First-principles data

DFT-PBEsol gives AsIn₂N [P4̄m2] an elastic constant C44 of 36.45 GPa, a Poisson's ratio (Hill average) of 0.340, a Vickers hardness (empirical estimate) of 4.522 GPa, a longitudinal speed of sound in a polycrystal of 4.432 km/s, a transverse speed of sound in a polycrystal of 2.180 km/s and an elastic Debye temperature of 264.2 K. DFT-HSE06 gives As₄Ti₃ [I4̄3d] a density of states within about 0.4 eV of the Fermi level of 0.297 states/eV per atom.